First-principles data

## Al3As2Sb in I-4m2, No. 119, P = 6 GPa
DFT-r2SCAN results
lowest optical phonon at the zone centre (negative if imaginary): 67.58 cm⁻¹
mean lattice thermal conductivity at 300 K: 41.53 W/(m K)
lattice thermal conductivity across the c axis at 300 K: 46.80 W/(m K)
mean lattice thermal conductivity at 300 K with a single isotope of each element: 42.12 W/(m K)

## V3MoN4 in P-6m2, No. 187
PET-OMAD-S (machine-learned potential) results
lowest optical phonon at the zone centre (negative if imaginary): 267.0 cm⁻¹

## LiBa4CuC2O10 in I-42m, No. 121
DFT-r2SCAN results
lowest optical phonon at the zone centre (negative if imaginary): 61.64 cm⁻¹
mean electronic relative permittivity: 3.652
long-wavelength refractive index (mean over directions): 1.911

## RuCu8 in I4/mmm, at 9 GPa
DFT-r2SCAN results
lowest optical phonon at the zone centre (negative if imaginary): 153.0 cm⁻¹

## Co2NiAl3 in P4/mmm, No. 123
DFT-HSE06 results
lowest optical phonon at the zone centre (negative if imaginary): 171.4 cm⁻¹

## InAl3P2Sb2 in Cm, No. 8, sheared by +0.75% between the [010] and [001] axes
SevenNet-0 (machine-learned potential) results
lowest optical phonon at the zone centre (negative if imaginary): 49.60 cm⁻¹

## Mg3Cd2ZnSe6 in P-4m2, No. 115
PET-OMat-S (machine-learned potential) results
lowest optical phonon at the zone centre (negative if imaginary): 34.87 cm⁻¹
mean lattice thermal conductivity at 300 K: 5.942 W/(m K)
lattice thermal conductivity across the c axis at 300 K: 6.831 W/(m K)
lattice thermal conductivity along the c axis at 300 K: 4.164 W/(m K)
mean lattice thermal conductivity at 300 K with a single isotope of each element: 6.168 W/(m K)

## BaSrCa2Ge2 in Pmn21, No. 31, in the BaSrCa2Sn2 lattice
SevenNet-l3i5+D3(BJ) (machine-learned potential) results
lowest optical phonon at the zone centre (negative if imaginary): 30.54 cm⁻¹

## ZnPbF6 in R-3, +1% uniaxial strain along [1-100]
DFT-HSE06 results
lowest optical phonon at the zone centre (negative if imaginary): 84.86 cm⁻¹

## Cs2V2Br5Cl in Amm2
DFT-r2SCAN results
remark: not the ground state
lowest optical phonon at the zone centre (negative if imaginary): 31.24 cm⁻¹

## LiLuSeTe in P3m1
DFT-PBEsol results
lowest optical phonon at the zone centre (negative if imaginary): 82.72 cm⁻¹
mean electronic relative permittivity: 6.821
mean lattice thermal conductivity at 300 K: 5.464 W/(m K)
lattice thermal conductivity across the c axis at 300 K: 6.916 W/(m K)
lattice thermal conductivity along the c axis at 300 K: 2.561 W/(m K)
mean lattice thermal conductivity at 300 K with a single isotope of each element: 5.528 W/(m K)

## Cd2Zn3SSe4 in R3m, No. 160, -1.5% biaxial strain parallel to (11-20)
DFT-PBEsol results
lowest optical phonon at the zone centre (negative if imaginary): 26.73 cm⁻¹